Calculated properties

- Y₃Pt₄Si₄ (yttrium platinum silicide) [Immm], (103) face: r²SCAN specific surface energy 1.42 J m-2
- MgCdTeSe [R3m]: r²SCAN+rVV10 shear modulus 15 GPa, E 40 GPa
- Mg5Ag4 [I4/mmm]: r²SCAN bulk modulus K 65 GPa
- HfZn intermetallic [Pm3̄m], (310) face: r²SCAN WF 3.97 eV
- MgZnSnO4 [Imma], neutral Zn vacancy, Zn-rich: r²SCAN defect formation enthalpy ΔH_f 7.27 eV
- Mg6Se5S [C2/m], Br on Se's site: a hydrogen-like model (on r²SCAN's band mass) (remark: a hydrogen-like estimate) donor level below the CBM (HSE06) 0.01 eV, min(E_T − E_V, E_C − E_T) for the deepest defect level in HSE06 0.01 eV
- HgGeSe [P2₁/m]: HSE06 computed band gap 0.00 eV
- MgZn₂As₂ (magnesium zinc arsenide) [P3̄m1]: G₀W₀@r²SCAN (with r²SCAN's spin-orbit coupling added) computed E_g^dir (G0W0+SOC) 1.67 eV, smallest vertical gap minus band gap by single-shot GW including spin-orbit effects 0.88 eV
- CdSbP [C2]: r²SCAN+rVV10 average volume per atom 26.3 Å³ per atom
- CdZn₃O₄ (cadmium zinc oxide) [I4̄2m], (114) face: r²SCAN specific surface energy 1.29 J m-2
- Th₂CH₂ [P3̄m1]: r²SCAN average volume per atom 15.9 Å³ per atom
- Mg₂Pt₅Ge (magnesium platinum germanide) [Pbam]: r²SCAN total magnetic moment per atom 0.00 Bohr magnetons per atom
- CuMgV2O7 [Cc]: r²SCAN bulk modulus K 76 GPa
- La₅Bi₂Sb₂ (lanthanum bismuth antimonide) [C2/m]: r²SCAN+rVV10 ⟨γ⟩_Wulff 0.654 J m-2, flatness of the minimum-surface-energy crystal shape 1.01, elongation ratio of the Wulff shape 1.01, sphericity Ψ of the equilibrium particle shape 0.83, ΔE_f (5 nm particle) -0.929 eV per atom
- CuIn₂Se₄ (copper indium selenide) [I4̄]: r²SCAN+rVV10 shear modulus 14 GPa, E 37 GPa
- delafossite CuAlO₂ [R3̄m], Ni interstitial: r²SCAN, against HSE06's band edges donor ionization energy 1.02 eV, acceptor ionisation energy (E_A − E_V) 2.47 eV, depth of the defect's deepest level from the nearer band edge 1.02 eV
- CaMg8Hg3S12 [P1]: r²SCANh formation energy per atom -1.35 eV per atom
- tetragonal BaTiO3 [P4mm]: DD-r²SCANH with spin-orbit coupling computed band gap 3.77 eV [experiment: band gap 3.3 eV]
- MgP₂O₆ [C2/c]: HSE06 computed minimum direct band gap 7.94 eV
- Ti₃Sn₇O₂₀ (titanium tin oxide) [Cmmm]: DD-r²SCANH with spin-orbit coupling computed band gap 4.03 eV
- Gd₄O₄(BO₃)Cl [P2₁/c], (001) face: r²SCAN specific surface energy 0.92 J m-2
- Ba₂TaN₃ (barium tantalum nitride) [C2/c], (010) face: r²SCAN VBM depth below vacuum 2.21 eV
- In2GeS [I-42d]: r²SCAN+rVV10 formation energy per atom -0.33 eV per atom
- Sc₂S (scandium sulfide) [P4/nmm]: r²SCAN formation energy per atom -1.40 eV per atom